Calculated properties

When the reaction Hf-O + NH3 → Hf-NH2 + H-O of one molecule with one Hf-O bond in Hf$_{2}$Si$_{2}$O$_{5}$N$_{2}$ glass (at one 1.89 Å bond picked as typical, with the attacked Hf bonded to 3 O and 2 N, and the leaving O to 1 Si and 1 Hf at an angle of 157° to the bond) is calculated with PBE0-D3(BJ) on r2SCAN+rVV10 geometries (remark: barely checked against measurements; a learned potential made the glass; probably about 0.2 eV too low, to judge by coupled cluster on molecules; the search is unsure in glasses with a metal; the attacked bond doesn't fully break), the transition-state energy relative to the gas-phase molecule and pristine glass is 1.82 eV and the barrier height from the molecule's lowest-energy configuration adjacent to the bond is 2.44 eV.
When the reaction B-O + H2 → B-H + H-O of one molecule with one B-O bond in BSG (Si$_{30}$B$_{8}$O$_{72}$, B:Si = 4:15) (local environment of one typical 1.36 Å bond: 3 O around the attacked B, 1 B and 1 Si around the departing O, with a 125° bond angle at the latter) is calculated with r2SCAN on r2SCAN+rVV10 geometries (remark: barely checked against measurements; the glass is a bond-switching model; probably about 0.2 eV too low, to judge by coupled cluster on molecules; the attacked bond doesn't fully break), the transition-state energy relative to the gas-phase molecule and pristine glass is 2.13 eV and the barrier height from the molecule's lowest-energy configuration adjacent to the bond is 2.17 eV.
When the reaction Hf-O + H2S → Hf-SH + H-O of one molecule with one Hf-O bond in HfSiO$_{4}$ glass (one bond chosen as representative, 2.02 Å long, coordination 6 O at the attacked Hf and 3 Hf at the leaving O, angles to the bond at that O 113° and 147°) is calculated with r2SCAN+rVV10 (remark: barely checked against measurements; a learned potential made the glass; other bonds change too; probably about 0.2 eV too low, to judge by coupled cluster on molecules; the search is unsure in glasses with a metal; the attacked bond doesn't fully break; includes a lasting rearrangement of the glass), the transition-state energy relative to the gas-phase molecule and pristine glass is 1.41 eV.
We ran PBE0-D3(BJ) on r2SCAN+rVV10 geometries on the reaction W-O + H2O → W-OH + H-O of one molecule with one W-O bond in amorphous WO3 (at one 1.83 Å bond picked as typical, with the attacked W bonded to 6 O, and the leaving O to 2 W at an angle of 112° to the bond) (remark: barely checked against measurements; a learned potential made the glass; its cells are open ones, with large voids; probably about 0.2 eV too low, to judge by coupled cluster on molecules; the search is unsure in glasses with a metal; the attacked bond doesn't fully break) and found that its transition-state energy relative to the gas-phase molecule and pristine glass is 0.55 eV.
We ran r2SCAN+rVV10 on the reaction Si-N + H2 → Si-H + H-N of one molecule with one Si-N bond in Si$_{4}$O$_{5}$N$_{2}$ glass (one representative bond, length 1.71 Å, reacting Si center with 1 O and 3 N neighbors, departing N with 3 Si at 113° and 119° relative to the bond) (remark: barely checked against measurements; a learned potential made the glass; probably about 0.2 eV too low, to judge by coupled cluster on molecules; the attacked bond doesn't fully break) and found that its transition-state energy relative to the gas-phase molecule and pristine glass is 2.61 eV and its barrier height from the molecule's lowest-energy configuration adjacent to the bond is 2.68 eV.
We ran rev-vdW-DF2 on r2SCAN+rVV10 geometries on the reaction Si-CH3 + H2S → Si-SH + CH4 of one molecule with one Si-CH3 bond in hydrogenated amorphous silicon carbide (a-SiC:H, 42 at.% H, Si$_{40}$C$_{44}$H$_{60}$ cell) (attack at Si in 4-fold C coordination, breaking a typical 1.86 Å bond to C, which has 3 H and 1 Si nearest neighbors and bond angles of 107°, 113° and 114° with that bond) (remark: barely checked against measurements; the glass is a bond-switching model; probably about 0.2 eV too low, to judge by coupled cluster on molecules; the highest of 2 saddles) and found that its transition-state energy relative to the gas-phase molecule and pristine glass is 2.41 eV and its barrier height from the molecule's lowest-energy configuration adjacent to the bond is 2.35 eV.
When the reaction Si-O + H2 → Si-H + H-O of one molecule with one Si-O bond in compacted amorphous SiO$_{2}$ (one site picked for a low-lying product, d(Si–O) = 1.65 Å, ∠Si–O–Si = 124°, attacked Si bound to 4 O, leaving O to 2 Si) is calculated with r2SCAN+rVV10 (remark: barely checked against measurements; the glass is a bond-switching model; probably about 0.2 eV too low, to judge by coupled cluster on molecules), the transition-state energy relative to the gas-phase molecule and pristine glass is 2.15 eV and the barrier height from the molecule's lowest-energy configuration adjacent to the bond is 1.97 eV.
We ran r2SCAN+rVV10 on the reaction P=O + H2 → P(H)-OH of one molecule with one P=O bond in BPSG with an atomic ratio B:P:Si = 3:2:14 (modeled as Si$_{28}$B$_{6}$P$_{4}$O$_{75}$) (for a single 1.45 Å double bond picked because its product lies low, with 4 O on the attacked P and 1 P on the O of the double bond) (remark: barely checked against measurements; the glass is a bond-switching model; other bonds change too; probably about 0.2 eV too low, to judge by coupled cluster on molecules) and found that its transition-state energy relative to the gas-phase molecule and pristine glass is 2.05 eV and its barrier height from the molecule's lowest-energy configuration adjacent to the bond is 1.72 eV.